Q: What does r²SCAN give for B3Be4KO9 [P2/c]?
A: The distance between the nearest boron and oxygen atoms is 1.34 Å, the distance between the nearest beryllium and oxygen atoms is 1.60 Å and the distance between the nearest potassium and oxygen atoms is 2.79 Å.